Computed values

1. Cd6STe5 (space group P-4m2): Stillinger-Weber (force field) modulus of rigidity (Hill average) 21.95 GPa, E_Hill 56.68 GPa, second-order elastic constant C11 76.06 GPa, second-order elastic constant C12 25.40 GPa, second-order elastic constant C13 33.88 GPa, second-order elastic constant C33 68.70 GPa
2. VWO5 (space group Pmn21): MACE-MPA-0 (machine-learned potential) modulus of rigidity (Hill average) 54.27 GPa, E_Hill 143.2 GPa, Hill-averaged Poisson ratio 0.320, polycrystalline longitudinal elastic wave velocity v_l 6.088 km/s, v_t (polycrystal) 3.135 km/s, θ_D from elastic constants 438.7 K
3. HfMoN2 (space group C2/m): PET-OMAD-S (machine-learned potential) modulus of rigidity (Hill average) 164.3 GPa, E_Hill 412.4 GPa, Hill-averaged Poisson ratio 0.255, polycrystalline longitudinal elastic wave velocity v_l 6.554 km/s, v_t (polycrystal) 3.757 km/s, θ_D from elastic constants 562.3 K
4. Ba3Sn2O7 (space group I4/mmm): GGA-PBE modulus of rigidity (Hill average) 61.66 GPa, E_Hill 155.5 GPa, second-order elastic constant C11 198.5 GPa, second-order elastic constant C12 57.38 GPa, second-order elastic constant C13 67.54 GPa
5. InGaAsSb (space group Pmm2): GGA-PBEsol modulus of rigidity (Hill average) 27.62 GPa, E_Hill 70.60 GPa
6. Cu2Ga2SSe3 (space group C2): PET-OMat-S (machine-learned potential) modulus of rigidity (Hill average) 29.29 GPa, E_Hill 76.13 GPa
7. ordered W0.25Mo0.75 (space group P2/m): EAM (force field) modulus of rigidity (Hill average) 132.6 GPa, E_Hill 344.9 GPa
8. t-zirconia: rigid-ion Morse (force field) (remark: doubtful: this method may have relaxed the cell to another structure than the given one) modulus of rigidity (Hill average) 161.9 GPa, E_Hill 412.3 GPa, second-order elastic constant C11 506.8 GPa, second-order elastic constant C12 284.6 GPa, second-order elastic constant C13 118.3 GPa, second-order elastic constant C33 673.1 GPa; vs expt.: Young's modulus 200 GPa (tetragonal (Y-TZP), ceramic, yttria-stabilised); ZrO2 (baddeleyite, P21/c): shear modulus 97 GPa
9. Fe3PtNi2 (space group P4/mmm): PET-OMat-S (machine-learned potential) modulus of rigidity (Hill average) 90.87 GPa, E_Hill 231.8 GPa, second-order elastic constant C11 334.0 GPa, second-order elastic constant C12 39.89 GPa, second-order elastic constant C13 132.6 GPa, second-order elastic constant C33 271.6 GPa
10. ZrSiC2 (space group R3m): SevenNet-l3i5 (machine-learned potential) (remark: doubtful: the cell is unstable against strain in DFT) modulus of rigidity (Hill average) 50.92 GPa, E_Hill 137.3 GPa, second-order elastic constant C11 259.9 GPa, second-order elastic constant C12 109.2 GPa, second-order elastic constant C13 87.53 GPa, second-order elastic constant C33 268.8 GPa
11. MnCoB (space group Pnma): PET-OMat-S (machine-learned potential) (remark: not the ground state) modulus of rigidity (Hill average) 153.6 GPa, E_Hill 370.6 GPa, Hill-averaged Poisson ratio 0.206, polycrystalline longitudinal elastic wave velocity v_l 7.390 km/s, v_t (polycrystal) 4.497 km/s, θ_D from elastic constants 708.8 K
12. Ni2SeTe (space group P-3m1): PET-OMat-S (machine-learned potential) modulus of rigidity (Hill average) 23.36 GPa, E_Hill 65.08 GPa, second-order elastic constant C11 142.0 GPa, second-order elastic constant C12 92.11 GPa, second-order elastic constant C13 76.67 GPa, second-order elastic constant C33 139.3 GPa
13. Cu2InScO4 (space group P-3m1): GGA-PBEsol modulus of rigidity (Hill average) 42.09 GPa, E_Hill 115.1 GPa, second-order elastic constant C11 206.3 GPa, second-order elastic constant C12 83.83 GPa, second-order elastic constant C13 103.9 GPa
14. In4TeSeS2 (space group P3m1): PBE+D3(BJ) modulus of rigidity (Hill average) 14.92 GPa, E_Hill 37.91 GPa, second-order elastic constant C11 61.99 GPa, second-order elastic constant C12 24.71 GPa, second-order elastic constant C13 13.32 GPa, second-order elastic constant C33 35.31 GPa
15. LiAgBi2O6 (space group R32): MACE-MPA-0 (machine-learned potential) modulus of rigidity (Hill average) 33.21 GPa, E_Hill 89.06 GPa, second-order elastic constant C11 159.5 GPa, second-order elastic constant C12 99.43 GPa, second-order elastic constant C13 64.77 GPa, second-order elastic constant C33 103.5 GPa
16. In2AlAs3 (space group P3m1): GGA-PBE (remark: doubtful) modulus of rigidity (Hill average) 24.80 GPa, E_Hill 63.77 GPa, second-order elastic constant C11 86.18 GPa, second-order elastic constant C12 41.01 GPa, second-order elastic constant C13 24.09 GPa, second-order elastic constant C33 95.19 GPa